Simulation summary

amorphous Al2O3, reaction Al-O + HCl → Al-Cl + H-O of one molecule with one Al-O bond, at one 1.76 Å bond picked for a low product, with the attacked Al bonded to 4 O, and the leaving O to 3 Al at angles of 97° and 128° to the bond, before the molecule comes
functional: r2SCAN+rVV10
remark: a learned potential made the glass
Bader charge of the attacked Al: 2.49 e
Bader charge of the leaving O: -1.66 e